Formula  Space group  Theory  Formation energy [eV/atom]  measured
disodium ditungstate  P2_1/c  DFT-r2SCAN  -2.33  Na2W2O7 (Cmce): formation enthalpy = -574.8 kcal/mol, or -2.266 eV/atom (298 K)
LiMnIrSb  F-43m  DFT-r2SCAN  -0.45  -